When Bi₂ClNdO₄ in P4/mmm, No. 123 (temperature: 300) is calculated with Boltzmann equation in r²SCAN+rVV10, the mean lattice thermal conductivity at 300 K by the Boltzmann equation in r2SCAN is 7.25 W/(m K), the lattice thermal conductivity in its worst direction at 300 K by the Boltzmann equation in r2SCAN is 1.58 W/(m K), the ratio of the best direction's lattice thermal conductivity to the worst's at 300 K by the Boltzmann equation in r2SCAN is 6.40, the mean width of the phonons, as a share of their frequency, at 300 K by the Boltzmann equation in r2SCAN is 2.6 % and the share of the lattice thermal conductivity that is tunnelling between modes at 300 K by the Boltzmann equation in r2SCAN is 3 %.